## WC-type WN, antimony substituting for tungsten, 5.56% Sb
PBEsol results
DOS near EF (about ±0.4 eV): 0.427 states/eV per atom